DFT results

When the (100) surface plane of GaNiO3 (No. 148) (8.2 Å film) is calculated with HSE06, the calculated band gap is 1.5 eV.
When the (010) surface plane of FeTi5N6 (No. 12) (4.5 Å film) is calculated with HSE06 (remark: not the ground state), the calculated band gap is 0.0 eV.
We ran MS-B86bl on the (010) surface plane of Ge3SiC (No. 8) (7.3 Å film) and found that its calculated band gap is 0.4 eV.
We ran PBEsol+DMFT on SmTiGe (I4/mmm) (remark: 4f levels left out) and found that its calculated band gap is 0.0 eV.
We ran TM on HfZrMo4O16 (Pm) and found that its calculated band gap is 3.3 eV.
When the (110) surface plane of ordered TiIn0.8Ga0.2 (No. 123) (4.1 Å film) is calculated with PBEsol, the calculated band gap is 0.0 eV.
We ran HSE06 on the (100) surface of PtPd4Ni4 (I4/mmm) (8.0 Å film) and found that its calculated band gap is 0.0 eV.
We ran HSE06 on TiHfMg2P3N (No. 12) and found that its calculated band gap is 0.0 eV.
When ordered Hf0.5Zr0.5NbSi (No. 107) is calculated with rev-vdW-DF2, the calculated band gap is 0.0 eV.
We ran PBEsol+DMFT on the (101) surface plane of Bi2Mn2Ba (No. 139) (8.6 Å film) (remark: not the ground state) and found that its calculated band gap is 0.0 eV.
When the (110) surface plane of Zn2AuZr (No. 225) (9.0 Å film) is calculated with TM, the calculated band gap is 0.0 eV.
When the (001) surface plane of Sn6InRh4 (No. 121) (9.7 Å film) is calculated with HSE06, the calculated band gap is 0.0 eV.
When the (10-10) surface plane of ZnMg5 (No. 155) (6.2 Å film) is calculated with HISS, the calculated band gap is 0.0 eV.
We ran HSE06 on a (10-10) film of LaRhGa (about 12 Å thick (on the ordered crystal's own axes)) and found that its calculated band gap is 0.0 eV.
When the (110) surface plane of MnCrV2 (No. 225) (6.1 Å film) is calculated with HSE06, the calculated band gap is 0.0 eV.
We ran HSE06 on α-zirconium monosilicide and found that its calculated band gap is 0.0 eV. When it is measured, the band gap is 0 eV (B27, metallic, no gap).